Calculated properties

crystal; space group; case; functional; remark; result
CdAs₂O₆ (cadmium metaarsenate); P3̄1m, #162; neutral O self-interstitial, simulation box of 27 atoms; PBEsol; -; "calculated widest gap near the Fermi level 1.009 eV; calculated gap between filled and empty levels 1.009 eV"
ordered Ge₁.₅Si₁.₅N₄; R3̄m, #166; -; PBE; -; "calculated widest gap near the Fermi level 1.657 eV; calculated gap between filled and empty levels 1.657 eV"
MnCoF₄; Cmmm, #65; -; r2SCANh; not the ground state; net moment 1.33 μB per atom
ZrTi2N3; I4/mmm; W substituting for Ti, 1 in 10; PBE; -; "lattice constant a 3.111 Å; lattice constant c 13.16 Å; mean distance from the doped site to its 6 nearest neighbours 2.224 Å; change in volume per atom 0.231 %"